{"compound": "Li₂Cu₈Mg₂As₄S₁₃", "space_group": "#23", "method": "DFT (r2SCAN)", "bulk modulus B0 [GPa]": 54}
{"compound": "AlSiCN", "space_group": "P3m1", "method": "r2SCAN+rVV10", "bulk modulus B0 [GPa]": 220}
{"compound": "Ta₆WFe₆", "space_group": "#166", "method": "DFT (r2SCAN)", "bulk modulus B0 [GPa]": 210}
{"compound": "BaSiS₃", "space_group": "#62", "method": "DFT (r2SCAN)", "bulk modulus B0 [GPa]": 40}
{"compound": "CsRh₁₀Al₈Te₂", "space_group": "#123", "method": "DFT (PBEsol)", "bulk modulus B0 [GPa]": 89}
{"compound": "BeF₂", "space_group": "#2", "method": "r2SCAN+rVV10", "bulk modulus B0 [GPa]": 7, "experiment": "BeF2 (amorphous): bulk modulus 19 GPa (adiabatic)"}
{"compound": "Ba3Zn3(TeO6)(PO4)2", "space_group": "P321", "method": "r2SCAN+rVV10", "bulk modulus B0 [GPa]": 90}
{"compound": "Rh₂Ti₃Cl₁₈", "space_group": "#98", "method": "r2SCAN+U", "bulk modulus B0 [GPa]": 16}